Computed values

With EAM (force field), we obtain for Ta2AlCo5 (space group #21) (+2.4% uniaxial deformation along [100]) an energy relative to the unstrained cell of 4.506 meV/atom and a uniaxial stress, positive in tension of 4.460 GPa.
Calculations on BiSeBr (space group #186) (biaxial ε_∥ = +1.5%, (0001) plane) with LDA yield an energy relative to the unstrained cell of 2.500 meV/atom and a mean in-plane stress, positive in tension of 0.921 GPa.
With PET-MAD-S 1.6 (machine-learned potential), we obtain for Ag2HgSiSe4 (space group #121) (shear strain of +6.75% between the [110] and [001] directions) an energy relative to the unstrained cell of 6.857 meV/atom and a shear stress of 1.181 GPa.
Calculations on Zn3Ga2Se6 (space group #146) (+2% uniaxial deformation along [0001]) with PET-OMAD-S (machine-learned potential) yield an energy relative to the unstrained cell of 2.686 meV/atom and a uniaxial stress, positive in tension of 1.813 GPa.
With GGA-PBEsol, we obtain for NaLiCdTiO4 (space group #82) (biaxial ε_∥ = +1.5%, (001) plane) an energy relative to the unstrained cell of 0.794 meV/atom and a mean in-plane stress, positive in tension of 0.630 GPa.
Calculations on L12 TiPd3 (space group #221) (biaxial ε_∥ = -1%, (001) plane) with MEAM (force field) yield an energy relative to the unstrained cell of 1.297 meV/atom and a mean in-plane stress, positive in tension of -1.446 GPa.
With optPBE-vdW, we obtain for B2NAs (space group P-4m2) (+0.8% uniaxial strain along [001]) an energy relative to the unstrained cell of 0.720 meV/atom and a uniaxial stress, positive in tension of 3.069 GPa.
Calculations on CaZrHf2O7 (space group C2) (+1% biaxial strain in the (001) plane) with PET-MAD-S 1.6 (machine-learned potential) yield an energy relative to the unstrained cell of 1.829 meV/atom and a mean in-plane stress, positive in tension of 1.855 GPa.
Calculations on MgCd3S2Se2 (space group #160) (biaxial ε_∥ = +1%, (0001) plane) with GGA-PBEsol yield an energy relative to the unstrained cell of 1.614 meV/atom and a mean in-plane stress, positive in tension of 1.250 GPa.
Calculations on AgSeO3 (space group #11) (biaxial ε_∥ = +4.5%, (001) plane) with r2SCAN+D4 yield an energy relative to the unstrained cell of 19.74 meV/atom and a mean in-plane stress, positive in tension of 5.253 GPa.
Calculations on Cr3Si (space group #225) (+1.6% uniaxial deformation along [001]) with LDA (remark: doubtful) yield an energy relative to the unstrained cell of 1.303 meV/atom and a uniaxial stress, positive in tension of 2.279 GPa.
With PET-MAD-S 1.6 (machine-learned potential), we obtain for Ga2S2Te (space group #9) (+1.5% uniaxial deformation along [100]) an energy relative to the unstrained cell of 1.037 meV/atom and a uniaxial stress, positive in tension of 0.802 GPa.
Calculations on Ba2LaNbO6 (space group #148) (biaxial ε_∥ = +1.6%, (0001) plane) with MACE-MPA-0 (machine-learned potential) yield an energy relative to the unstrained cell of 5.424 meV/atom and a mean in-plane stress, positive in tension of 3.241 GPa.
With r²SCAN, we obtain for corundum V2O3 (space group R-3c) (-3% biaxial strain in the (10-10) plane, other dimensions held) (remark: doubtful) an energy relative to the unstrained cell of 27.68 meV/atom and a mean in-plane stress, positive in tension of -16.31 GPa.
Calculations on TiSiO4 (space group Cmmm) (+3% shear strain between [010] and [001]) with GGA-PBEsol yield an energy relative to the unstrained cell of 3.150 meV/atom and a shear stress of 3.679 GPa.
With revTPSS, we obtain for ordered Mg0.75Zn0.25O (space group #221) (+2% (001) biaxial strain, out-of-plane dimension fixed) an energy relative to the unstrained cell of 7.038 meV/atom and a mean in-plane stress, positive in tension of 6.919 GPa.
Calculations on Be3ZnSe4 (space group #215) (+1.5% (110) biaxial strain, out-of-plane dimension fixed) with GFN1-xTB (tight binding) yield an energy relative to the unstrained cell of 4.802 meV/atom and a mean in-plane stress, positive in tension of 2.645 GPa.
With PET-OMat-S+D3(BJ) (machine-learned potential), we obtain for SnPtS4 (space group #164) (uniaxial ε_[1-100] = +4.5%, ε_⊥ = 0) an energy relative to the unstrained cell of 18.99 meV/atom and a uniaxial stress, positive in tension of 6.558 GPa.
Calculations on Au2InAlS2Se2 (space group #5) (biaxial ε_∥ = -2%, (010) plane) with GGA-PBEsol yield an energy relative to the unstrained cell of 3.535 meV/atom and a mean in-plane stress, positive in tension of -1.223 GPa.
With PBEsol+D3, we obtain for rock-salt MgSe (shear strain of +5.4% between the [110] and [001] directions) an energy relative to the unstrained cell of 8.192 meV/atom and a shear stress of 2.454 GPa.
Calculations on K4InI3Br2 (space group #12) (+1% uniaxial deformation along [010]) with SevenNet-l3i5+D3(BJ) (machine-learned potential) yield an energy relative to the unstrained cell of 0.405 meV/atom and a uniaxial stress, positive in tension of 0.320 GPa.
With EAM (force field), we obtain for Ta (space group #229) (biaxial ε_∥ = -0.5%, (111) plane) an energy relative to the unstrained cell of 0.886 meV/atom and a mean in-plane stress, positive in tension of -1.574 GPa.
Calculations on AuCuAl2Se4 (space group #82) (shear strain of +3.38% between the [100] and [001] directions) with GGA-PBEsol yield an energy relative to the unstrained cell of 2.055 meV/atom and a shear stress of 0.894 GPa.
With r2SCAN+SOC, we obtain for Rb2BiSbO4 (space group C2) (-3% uniaxial strain along [100]) an energy relative to the unstrained cell of 2.067 meV/atom and a uniaxial stress, positive in tension of -1.037 GPa.
With GGA-PBEsol, we obtain for Fr2AgAsCl6 (space group #225) (biaxial ε_∥ = +2.4%, (001) plane) an energy relative to the unstrained cell of 4.207 meV/atom and a mean in-plane stress, positive in tension of 0.923 GPa.
With r2SCAN+D3(BJ), we obtain for chalcopyrite ZnSnN2 (+1% (001) biaxial strain, out-of-plane dimension fixed) an energy relative to the unstrained cell of 2.665 meV/atom and a mean in-plane stress, positive in tension of 3.136 GPa.
Calculations on SrSnO3 (space group #63) (-1.6% uniaxial deformation along [100]) with rigid-ion Morse (force field) yield an energy relative to the unstrained cell of 2.948 meV/atom and a uniaxial stress, positive in tension of -4.452 GPa.
With r²SCAN, we obtain for ordered CdS0.6Se0.4 (space group #119) (-1% uniaxial deformation along [001]) an energy relative to the unstrained cell of 0.202 meV/atom and a uniaxial stress, positive in tension of -0.239 GPa.
With OFR2, we obtain for MgSO4 (space group I-4) (+0.5% uniaxial strain along [001]) an energy relative to the unstrained cell of -0.046 meV/atom and a uniaxial stress, positive in tension of 0.110 GPa.
With GFN1-xTB (tight binding), we obtain for Si3Ge2Sn (space group #119) (+2.4% uniaxial deformation along [001]) an energy relative to the unstrained cell of 3.088 meV/atom and a uniaxial stress, positive in tension of 1.744 GPa.
Calculations on MgZn3S2Se2 (space group #160) (-0.5% uniaxial deformation along [0001]) with LDA yield an energy relative to the unstrained cell of 0.170 meV/atom and a uniaxial stress, positive in tension of -0.512 GPa.
With GFN1-xTB (tight binding), we obtain for InGa2N3 (space group #156) (+2.4% (0001) biaxial strain, out-of-plane dimension fixed) an energy relative to the unstrained cell of 10.29 meV/atom and a mean in-plane stress, positive in tension of 4.536 GPa.